| Crystal | Case | Method | Remark | Core-level Al 2p3/2 binding-energy shift (relative to Al bonded to 3 N in gaseous Al(NMe2)3) [eV] |
|---|---|---|---|---|
| amorphous Al2O3 with 7.2 OH per nm² | Al atom (in C6H19AlN3; bonded to 3 N, and to O of the surface) of reacted Al(NMe2)3 (turned into C6H19AlN3 (with H from the slab, on Al and O)), coverage 0.90 per nm² | HSE06 ΔSCF on r2SCAN+rVV10 geometries | not checked against measurements; one small patch, and a learned potential made the glass; the surface is metastable, as it has a lower form; other products may be lower | 0.56 |